DFT results

| Compound | Space group | observed | Functional | Remark | Result |
|---|---|---|---|---|---|
| Ca8PtZn2 | Cm | - | r2SCAN | - | Drude plasma frequency 2.43 eV; RMS Fermi velocity 3.14 ×10⁵ m/s; ρλ 28.4 ×10⁻¹⁶ Ω m²; ħω_p,min 2.10 eV; largest intraband plasma frequency 2.63 eV; ρλ product along the best axis 25.8 ×10⁻¹⁶ Ω m² |
| hexagonal palladium silicide | - | formation enthalpy = -240 kJ/mol (298 K) | r2SCAN | - | heat of formation -0.7 eV/atom |
| Mg2GaAl | P4/mmm | - | r2SCAN | metallic, and in good metals electrons carry most of the heat | bulk-to-shear modulus ratio 1.69; longitudinal sound velocity 5.61 km s⁻¹; transverse elastic wave velocity v_t 3.22 km s⁻¹; Debye velocity 3.58 km s⁻¹; Debye characteristic temperature 403 K; minimum lattice thermal conductivity 0.96 W/(m·K) |
| RbLiHfSe3 | Cmcm | - | r2SCAN+rVV10 | - | absolute value of eQV_zz/h at the lithium nucleus 0.020 MHz; highest Li NQR frequency 0.010 MHz; principal EFG component V_zz at the Hf site 7.04 ×10²¹ V/m²; asymmetry parameter of the electric field gradient at Hf 0.10; absolute value of eQV_zz/h at the hafnium nucleus 574 MHz; highest Hf NQR frequency 123 MHz |
| Y3NTe3 | Pnma | - | r2SCAN+rVV10 | - | mean atoms-in-molecules (AIM) charge on Y 1.90 e; mean atoms-in-molecules (AIM) charge on N -1.84 e; mean atoms-in-molecules (AIM) charge on Te -1.29 e |
| Rb3NaMg2Br8 | P-3m1 | - | HSE06 | - | theoretical energy gap 5.3 eV |
| SeF4 (selenium tetrafluoride) | P212121 | - | r2SCAN+rVV10 | - | band gap pressure coefficient 25.8 meV/GPa; theoretical hydrostatic deformation potential of the gap (dE_g/dlnV) -0.32 eV; theoretical direct band gap deformation potential ∂E_g,dir/∂ln V -0.47 eV; modulus of hydrostatic compression 12.5 GPa |
| AuInSe2 | P-1 | - | r2SCAN+rVV10 | - | rigidity modulus 8.7 GPa; Young's modulus of elasticity 23.7 GPa; Poisson's ratio 0.36; volumetric mass density 7.29 g/cm³; modulus of hydrostatic compression 27.0 GPa; universal anisotropy index A^U 9.5 |